DFT results

At the r²SCAN level, rhombohedral MgIrF₆ (R3̄) shows an effective hole mass parallel to the ab plane of 16 mₑ and a hole effective mass along the c axis of 15 mₑ.

At the HSE06 level, orthorhombic TlSrI₃ (Cmcm) shows a calculated bandgap energy of 4.13 eV.